According to LDA, an AbA AbA-stacked MoSe2 bilayer at 0° twist (under a normal load of 1 GPa, stacking sequence read from the bottom, uppercase = anion) (remark: not checked against measurements) has a relative stacking enthalpy (AbA BcB set to zero) of 115.66 meV per unit cell and a spacing of the atomic planes bounding the van der Waals gap of 3.626 angstrom.